We ran r²SCAN on orthorhombic YTh2P3 (Immm, #71) and found that its mean Bader charge (Y) is 1.80 e, its mean Bader charge (Th) is 1.93 e and its mean Bader charge (P) is -1.89 e.
We ran r²SCAN on orthorhombic MnIr3 (Pmmn, #59) and found that its mean Bader charge (Mn) is 0.98 e and its mean Bader charge (Ir) is -0.33 e.
When monoclinic Ca5Zn4 (P21/c, #14) is calculated with r²SCAN, the mean Bader charge (Ca) is 1.29 e and the mean Bader charge (Zn) is -1.62 e.
We ran r2SCAN+rVV10 on rhombohedral Mg3In2Se6 (R3, #146) and found that its mean Bader charge (Mg) is 1.64 e, its mean Bader charge (In) is 1.16 e and its mean Bader charge (Se) is -1.21 e.
When orthorhombic Mg5Au2Bi2 (Cmce, #64) is calculated with r²SCAN, the mean Bader charge (Mg) is 1.55 e, the mean Bader charge (Au) is -2.22 e and the mean Bader charge (Bi) is -1.67 e.
We ran r²SCAN on orthorhombic ScNi6Al6 (Immm, #71) and found that its mean Bader charge (Sc) is 1.52 e, its mean Bader charge (Ni) is -1.63 e and its mean Bader charge (Al) is 1.38 e.
When hexagonal HoRe2 (P63/mmc, #194) is calculated with r²SCAN, the mean Bader charge (Ho) is 1.51 e and the mean Bader charge (Re) is -0.75 e.
When orthorhombic Y2Pt8B (Amm2, #38) is calculated with r²SCAN, the mean Bader charge (Y) is 1.94 e, the mean Bader charge (Pt) is -0.55 e and the mean Bader charge (B) is 0.50 e.